At the DFT (r2SCAN) level, ordered Sn0.6Ge0.4 (Imm2) shows a heat of formation of 0.05 eV/atom.